{"compound": "MnFeAl", "space_group": "P4/nmm", "method": "r²SCAN", "calculated bandgap energy [eV]": 0.00}
{"compound": "MnPdGe", "space_group": "No. 189", "method": "r²SCAN", "mass density [g/cm³]": 8.41, "energy above the lowest-energy combination of other phases [meV per atom]": -23, "E_coh per atom [eV/atom]": 4.14, "density of states at the Fermi energy [per eV per atom]": 0.41}
{"compound": "SiI2Br (210)", "space_group": "No. 62", "method": "r2SCAN+rVV10", "ionisation energy [eV]": 6.54}
{"compound": "RhZn7", "space_group": "No. 225", "method": "r²SCAN", "mean atomic volume [Å³ per atom]": 13.7}
{"compound": "sodium iron trifluoride", "space_group": "No. 63", "method": "r2SCAN+U", "formation energy per atom [eV/atom]": -2.72}
{"compound": "CsTe4", "space_group": "No. 57", "method": "diffusion Monte Carlo on cohesion (with LDA's fixed nodes, against r2SCAN+rVV10)", "DMC correction to E_coh [eV/atom]": -0.13}
{"compound": "LuWO4", "space_group": "P2/c", "method": "derived from the RPA on the spins' coupling (on r2SCAN+U's orbitals)", "RPA energy of the ferromagnetic state relative to the most stable antiparallel order [meV per magnetic atom]": 6}
{"compound": "NH4FePO4·H2O", "space_group": "No. 7", "method": "r2SCAN+U+rVV10", "formation energy per atom [eV/atom]": -1.38}